Computed values

aqueous species Pt(C3H2O4)(OH)(H2O)⁻, square planar, singlet, ligand bound by 2 carboxyl O; ligand, in any protonation state: malonate by B3LYP-D4/C-PCM with no outer waters -> shortest platinum–carboxyl oxygen bond length 2.004 Å, greatest interatomic distance between platinum and a carboxyl oxygen bonded to it 2.050 Å, Pt–O(hydroxo) bond length 2.001 Å, platinum–water bond length 2.082 Å